Calculations on a Ga vacancy with added 2 H near the interface of amorphous SiO2 on amorphous InGaZnO4 (model 2) (z = 2.4 Å into amorphous InGaZnO$_4$, with z = 0 at interface 1) with HSE06 hybrid DFT (remark: one site in one model; includes a wider rearrangement of the stack; the defect moves or rebonds away from this site; not checked against measurements) yield a binding energy (positive if bound) relative to 2 separate atoms of interstitial H 5.0 Å into the amorphous InGaZnO4 (Fermi level at mid-gap of amorphous InGaZnO4) of 0.26 eV.